{"formula": "TaAgAu", "sg": "P4/nmm", "case": "(100) surface, ending in TaAgAu over TaAgAu", "xc": "DFT (r2SCAN)", "isotropic surface stress f (tensile positive) [N/m]": 1.5}
{"formula": "Th3P4-type Ce3S4(110) surface", "case": "S termination above Ce", "xc": "DFT (r2SCAN)", "E_vac − E_F [eV]": 3.1}
{"formula": "Zn2SiO5(110) surface", "sg": "Imm2", "case": "a half-occupied layer of O termination above ZnO, from the bulk band edges", "xc": "hybrid DFT (HSE06)", "ionization potential (IP) [eV]": 7.7}
{"formula": "K2LiAlP2(101) surface", "sg": "Ibam", "case": "KP termination above LiAl", "xc": "DFT (r2SCAN)", "calculated E_g,surf [eV]": 1.91}
{"formula": "cubic Y2O3", "sg": "Ia-3", "case": "(Zr_Y + V_Y) complex", "xc": "DFT (r2SCAN)", "remark": "at or just beyond a band edge in HSE06", "trap level E_t − E_v (-2/-3) [eV]": 5.01}
{"formula": "Mg0.636Zn0.364Te", "sg": "P63mc", "case": "random alloy", "xc": "hybrid DFT (HSE06)", "bandgap calculated with spin–orbit coupling (SOC) [eV]": 2.57, "calculated bowing constant of the band gap [eV]": 0.75}
{"formula": "BaSiO3", "sg": "R-3m", "case": "C on O's site, site 9e at 0.5 0 0", "xc": "r2SCAN with HSE06 band edges", "remark": "further charges may be stable", "number of unpaired electrons in the +4 charge state": 0.00, "number of unpaired electrons in the +2 charge state": 0.00, "number of unpaired electrons in the 0 charge state": 2, "number of unpaired electrons in the -1 charge state": 1, "number of unpaired electrons in the -2 charge state": 0.00}
{"formula": "PdSe2O5", "sg": "C2/c", "case": "N on O's site, site 8f at 0.13 0.23 0.51, in equilibrium with the phases into which the crystal would decompose", "xc": "r2SCAN+rVV10 with HSE06 band edges", "formation energy in the +1 charge state with the Fermi level at the valence band maximum [eV]": 4.52, "formation energy in the 0 charge state with the Fermi level at the valence band maximum [eV]": 3.56, "formation energy in the -1 charge state with the Fermi level at the valence band maximum [eV]": 5.08}
{"formula": "YTiRuSi2(001) surface", "sg": "I-4m2", "case": "a half-occupied layer of Y termination above Si", "xc": "DFT (r2SCAN)", "E_surf [J m-2]": 2.1}
{"formula": "AgCuZrTe3", "sg": "C2/m", "case": "(100) surface, ending in Cu over Te", "xc": "r2SCAN+rVV10", "E_surf [J m-2]": 0.4}
{"formula": "NiAs-type TiAs(0001) surface", "case": "a half-occupied layer of As termination above Ti", "xc": "DFT (r2SCAN)", "E_vac − E_F [eV]": 4.9}
{"formula": "Pd8Al21(101) surface", "sg": "I41/a", "case": "Al termination above PdAl2", "xc": "DFT (r2SCAN)", "isotropic surface stress f (tensile positive) [N/m]": 1.7}